First-principles data

magnesium monoxide, vacant Mg site, most stable geometry for each charge state by DD-r2SCAN (remark: the supercell may bias an open shell's anisotropy; not checked against measurements) => lowest (most negative or least positive) strain derivative of the formation energy among defect orientations, (001) biaxial tension, charge state -1, Fermi level at the valence band maximum -71 meV/%, biaxial strain coefficient of the defect formation energy ((001) plane, tensile positive), highest value over all orientations, charge state -1, Fermi energy at the valence-band edge -38 meV/%, lowest slope of formation energy vs. tensile strain among defect orientations, uniaxial stress along [110], charge -1, Fermi level at the valence band maximum -33 meV/%, max ∂E_form/∂ε for [110] uniaxial stress, tension positive, maximum taken over orientations, charge state q = -1, εF = VBM -18 meV/%
bixbyite diindium trioxide in No. 206, Rh incorporated on the In sublattice, most stable geometry for each charge state by DD-r2SCAN (remark: the supercell may bias an open shell's anisotropy; not checked against measurements) => lowest (most negative or least positive) strain derivative of the formation energy among defect orientations, (001) biaxial tension, charge state +1, Fermi level at the valence band maximum 66 meV/%, biaxial strain coefficient of the defect formation energy ((001) plane, tensile positive), highest value over all orientations, charge state +1, Fermi energy at the valence-band edge 87 meV/%, lowest slope of formation energy vs. tensile strain among defect orientations, uniaxial stress along [110], charge +1, Fermi level at the valence band maximum 16 meV/%, max ∂E_form/∂ε for [110] uniaxial stress, tension positive, maximum taken over orientations, charge state q = +1, εF = VBM 41 meV/%
rutile GeO2 in P42/mnm, N on O's site next to interstitial H, in its lowest form at each charge by r2SCAN (remark: the supercell may bias an open shell's anisotropy; not checked against measurements) => biaxial strain coefficient of the formation energy ((001) plane, tensile strain positive) in charge state +1, Fermi energy at the valence-band maximum -98 meV/%, lowest slope of formation energy vs. tensile strain among defect orientations, uniaxial stress along [100], charge +1, Fermi level at the valence band maximum -67 meV/%, max ∂E_form/∂ε for [100] uniaxial stress, tension positive, maximum taken over orientations, charge state q = +1, εF = VBM 15 meV/%
sapphire (aluminum(III) oxide), Au incorporated on the Al sublattice, most stable geometry for each charge state by r2SCAN (remark: the supercell may bias an open shell's anisotropy; not checked against measurements) => biaxial strain coefficient of the formation energy ((001) plane, tensile strain positive) in charge state -1, Fermi energy at the valence-band maximum -471 meV/%, lowest slope of formation energy vs. tensile strain among defect orientations, uniaxial stress along [100], charge -1, Fermi level at the valence band maximum -198 meV/%, max ∂E_form/∂ε for [100] uniaxial stress, tension positive, maximum taken over orientations, charge state q = -1, εF = VBM -138 meV/%
sinoite (disilicon dinitride oxide), C incorporated on the N sublattice, most stable geometry for each charge state by DD-r2SCAN (remark: the supercell may bias an open shell's anisotropy; not checked against measurements) => dE_f/dε for biaxial strain in the (001) plane, tension positive, q = 0 -54 meV/%, slope of defect formation energy vs. axial tensile strain, uniaxial stress in the [100] direction, q = 0 -7 meV/%
ordered Hf0.5Zr0.5O2 in No. 7, interstitial N, ordered alloy, ground-state structure in each charge state by r2SCAN (remark: the supercell may bias an open shell's anisotropy; not checked against measurements) => dE_f/dε for biaxial strain in the (001) plane, tension positive, q = 0 -61 meV/%, slope of defect formation energy vs. axial tensile strain, uniaxial stress in the [100] direction, q = 0 -29 meV/%
A-type lanthanum sesquioxide, Mn incorporated on the La sublattice, most stable geometry for each charge state by DD-r2SCAN (remark: the supercell may bias an open shell's anisotropy; not checked against measurements) => biaxial strain coefficient of the formation energy ((001) plane, tensile strain positive) in charge state -1, Fermi energy at the valence-band maximum 82 meV/%, lowest slope of formation energy vs. tensile strain among defect orientations, uniaxial stress along [100], charge -1, Fermi level at the valence band maximum 16 meV/%, max ∂E_form/∂ε for [100] uniaxial stress, tension positive, maximum taken over orientations, charge state q = -1, εF = VBM 16 meV/%
β-gallium sesquioxide, Cl incorporated on the O sublattice adjacent to N incorporated on the O sublattice, most stable geometry for each charge state by r2SCAN (remark: the supercell may bias an open shell's anisotropy; not checked against measurements) => biaxial strain coefficient of the formation energy ((001) plane, tensile strain positive) in charge state +1, Fermi energy at the valence-band maximum -174 meV/%, strain derivative of the defect formation energy under uniaxial tension along [100], charge state +1, Fermi level at the VBM -26 meV/%